compound & case & method & remark & Cl-Al separation in the product between the intended bonding partners [Å] \\
\hline
five-coordinate site of α-AlF3(01-12) & ligand transfer F* + SiCl4 → Cl* + SiFCl3, which hands Cl to a top Al atom (originally bonded to 5 F; already with 1 Cl in place of as many F), 1.92 nm² cell & r2SCAN+rVV10 & other bonds change too; the ligand ends on another atom & 3.67 \\